Calculated properties

TiWO2(PO4)2 (space group Pc) by r²SCAN => r2SCAN high-frequency relative permittivity 4.02
CsRbPb2Br6 (space group #121) by r²SCAN => r2SCAN high-frequency relative permittivity 4.06
MgGa2Te4 (space group #121) by r²SCAN => r2SCAN high-frequency relative permittivity 8.05
KAu(BrO3)4 (space group P1) by r²SCAN => r2SCAN high-frequency relative permittivity 3.14
InSbS2 (space group #7) by r²SCAN => r2SCAN high-frequency relative permittivity 11.54
CsInSBr2 (space group #64) by r²SCAN => r2SCAN high-frequency relative permittivity 3.46
TlBa2I5 (space group I4/mcm) by r²SCAN => r2SCAN high-frequency relative permittivity 4.39
Na5(CN2)2(N3) (space group #139) by r²SCAN => r2SCAN high-frequency relative permittivity 2.71
ZnGaAlSe4 (space group #82) by r²SCAN => r2SCAN high-frequency relative permittivity 6.23
pyrite platinum pernitride by r²SCAN => r2SCAN high-frequency relative permittivity 17.88
SrCaPb (space group #62) by r²SCAN => r2SCAN high-frequency relative permittivity 14.39
ordered Sr0.5Ca0.5O (space group #166) by r²SCAN => r2SCAN high-frequency relative permittivity 3.54
BeC4O4 (space group #82) by r²SCAN => r2SCAN high-frequency relative permittivity 3.13
CuAlSn2P4 (space group #121) by r²SCAN => r2SCAN high-frequency relative permittivity 11.88
Cs2MgH4 (space group #62) by r²SCAN => r2SCAN high-frequency relative permittivity 2.90
Li4CuCl5 (space group #65) by r²SCAN => r2SCAN high-frequency relative permittivity 3.40
Ti2NbO2N3 (space group C2/m) by r²SCAN => r2SCAN high-frequency relative permittivity 9.04
Hf3GeO8 (space group #1) by r²SCAN => r2SCAN high-frequency relative permittivity 4.45
BaTeS2 (space group #113) by r²SCAN => r2SCAN high-frequency relative permittivity 7.80
ferroelectric LN (space group #161) by r²SCAN => r2SCAN high-frequency relative permittivity 4.90; vs experimental value: electronic permittivity 4.5 (single crystal, at 1060 nm, square of refractive index at 1.06 um)
NbSe2Br2 (space group C2/m) by r²SCAN => r2SCAN high-frequency relative permittivity 6.08
InSbO3 (space group #160) by r²SCAN => r2SCAN high-frequency relative permittivity 4.09
Mg7HgTa4O18 (space group #143) by r²SCAN => r2SCAN high-frequency relative permittivity 3.88
RbNaTiO3 (space group #15) by r²SCAN => r2SCAN high-frequency relative permittivity 3.21